Computed values

Crystal & Case & Functional & Remark & C_Q (e²qQ/h) of ⁷¹Ga [MHz] \\
\hline
amorphous InGaZnO4 of low density (4.75 g/cm³) & Ga atom (bonded to 4 O at 1.82 to 1.88 Å) (the lower in coupling of 2 such), defect-free, quenched sample 7 & r2SCAN with semicore states & such values missed their lab check; a learned potential made the glass & -11.3 \\